At the HSE06 hybrid DFT level, Sc on Al's site next to a vacancy of Al in wurtzite AlN (P63mc) (charge 0, spin 3/2, about Cs symmetry, nucleus: Al with 4 N at 1.86 to 1.89 Å, 3.8 Å from the atom with the most spin, mean of 2 alike) (remark: the isotropic part lacks core polarization) shows an a_iso(²⁷Al) of -7.99 MHz and a b(²⁷Al) = (A∥ − A_iso)/2 of 0.43 MHz.

At the PBEsol on HSE06 geometries level, Mg on Al's site next to Si on Al's site in theta-Al2O3 (C2/m) (charge +1, spin 1/2, on the Al site with 4 O at a mean 1.77 Å and the Al site with 6 O at a mean 1.93 Å, about C1 symmetry, nucleus: Al with 6 O at 1.87 to 1.96 Å, 1.96 Å from the atom with the most spin) (remark: HSE06, which gave the structure, may spread the hole too far; the isotropic part lacks core polarization) shows an a_iso(²⁷Al) of -10.5 MHz and a b(²⁷Al) = (A∥ − A_iso)/2 of 0.49 MHz.